Formula, Symmetry, Case, Theory, Result
tetragonal MgLa2Al, "P4/mmm, #123", -, r2SCAN meta-GGA, density of states within about 0.4 eV of the Fermi level 0.762 states/eV per atom
tetragonal ScZrS, "P4/nmm, #129", "Sb substituting for Sc (SbSc), substitution level 1/8", HSE06 hybrid DFT, density of states within about 0.4 eV of the Fermi level 0.432 states/eV per atom
Zr5CN4, Immm, "neutral Zr vacancy (site 1 of 3), 30-atom cell", HSE06 hybrid DFT, density of states within about 0.4 eV of the Fermi level 0.207 states/eV per atom
orthorhombic WTiV2O8, "Cmmm, #65", "Nb substituting for vanadium (Nb_V), substitution level 1/4", DFT (PBEsol), density of states within about 0.4 eV of the Fermi level 0.467 states/eV per atom; spin polarisation near the Fermi level 37.15 %; net spin moment of the cell 6.052 μB; largest spin moment on one atom 1.429 μB
Ti3Mo3Ge2Si, P31m, "neutral Ti-on-Ge antisite, 27-atom cell", r2SCAN meta-GGA, density of states within about 0.4 eV of the Fermi level 0.723 states/eV per atom
monoclinic Y3Ir7Ni2, "C2/m, #12", "neutral Ir monovacancy (VIr) (7-fold site), 36-atom supercell", HISS, density of states within about 0.4 eV of the Fermi level 0.526 states/eV per atom
GeSi3C, R-3m, -, GFN1-xTB (tight binding), density of states within about 0.4 eV of the Fermi level 0.095 states/eV per atom
rhombohedral Gd6BiO12, "R-3, #148", -, optPBE-vdW, density of states within about 0.4 eV of the Fermi level 0.283 states/eV per atom; spin polarisation near the Fermi level 92.69 %; largest spin moment on one atom 6.728 μB
rhombohedral Nb4W3, "R-3m, #166", "Mo substituting for Nb (MoNb) (next to 5 Nb and 3 W), substitution level 1/16", r2SCAN+SOC, density of states within about 0.4 eV of the Fermi level 0.769 states/eV per atom
monoclinic Li2MgIrO4, "P2/m, #10", "neutral Mg monovacancy (VMg), 32-atom supercell", optB88-vdW, density of states within about 0.4 eV of the Fermi level 0.416 states/eV per atom; spin polarisation near the Fermi level -20.74 %; net spin moment of the cell 4.509 μB; largest spin moment on one atom 0.595 μB
cubic ScHfCoCu, "F-43m, #216", -, DFT (PBEsol), density of states within about 0.4 eV of the Fermi level 0.774 states/eV per atom; spin polarisation near the Fermi level -0.41 %; largest spin moment on one atom 0.077 μB
cubic Sc6Ga2O, "Fm-3m, #225", "neutral Sc monovacancy (VSc), 36-atom supercell", r2SCAN meta-GGA, density of states within about 0.4 eV of the Fermi level 0.934 states/eV per atom
Mg2Ir3Zn6, C2/m, -, DFT (PBEsol), density of states within about 0.4 eV of the Fermi level 0.387 states/eV per atom
tetragonal Y4RuNi3, "P4/mmm, #123", "neutral antisite Ru on the Ni sublattice (RuNi) (site 1 of 2), 32-atom supercell", HISS, density of states within about 0.4 eV of the Fermi level 0.435 states/eV per atom
triclinic Au3Cu7Ga4, "P-1, #2", -, r2SCAN meta-GGA, density of states within about 0.4 eV of the Fermi level 0.283 states/eV per atom
tetragonal La2Ir4GeAs3, "P-4m2, #115", "Sn substituting for Ge (SnGe), substitution level 1/4", r2SCAN meta-GGA, density of states within about 0.4 eV of the Fermi level 0.513 states/eV per atom